a shorted capacitor of polar (Pca21) Hf0.5Zr0.5O2 (001) between W(110) electrodes, 8 cation planes thick, ordered alloy, bcc W strained to fit the film, abrupt single-domain model, polarization counted from cubic fluorite, with Mo in place of the metal of the electrode's first plane at its top interface; RPBE on r2SCAN+rVV10 geometries (remark: not checked against measurements; such voltages were far off in lab checks, mostly with the wrong sign); built-in voltage (top electron barrier minus bottom, at zero displacement field) -0.14 V
polar orthorhombic Hf₀.₅Zr₀.₅O₂(111) thin film (space group Pca2_1) with rhodium (111) top and bottom electrodes shorted together, 6 cation planes thick, ordered alloy, fcc Rh strained to fit the film, abrupt single-domain model, polarization counted from cubic fluorite, with 1 O added for each outermost cation at its top interface; RPBE on r2SCAN+rVV10 geometries (remark: not checked against measurements; such voltages were far off in lab checks, mostly with the wrong sign); built-in voltage (top electron barrier minus bottom, at zero displacement field) 0.60 V